formula & symmetry & case & theory & theoretical width of the largest electronic gap close to E$_F$ [eV] & theoretical highest occupied to lowest unoccupied eigenvalue gap [eV] \\
\hline
NaBa4CuC2O10 & I-42m & neutral O vacancy (site 1 of 3), 36-atom cell & HSE06 & 1.743 & 1.743 \\